Simulation summary

Crystal	Case	Method	Remark	IR band intensity per simulation cell (electric field along the surface normal) [km/mol]
Si(001)-2×1 surface without adsorbates	band of the symmetric B-H stretch of BH2 bonded to Si (one mode per cell) at the reacting site after the step BH3(g) → BH2* + H* (at the two atoms of one dimer (bare Si and bare Si)), 2.4 nm² cell	r²SCAN+rVV10	not checked against measurements; this method's intensities are noisy on Si and Ge, and weak ones by twofold or more; the product may have lower forms	29
amorphous SiO2 surface with 4.1 OH groups per nm²	band of the umbrella of CH3 bonded to O (2 modes per cell) at the reacting site after the step O-H* + SiPh(OMe)3 → O-SiPh(OMe)2* + MeOH, 1.5 nm² cell	PBEsol	not checked against measurements; one small patch, and a learned potential made the glass; the product may have lower forms	2.8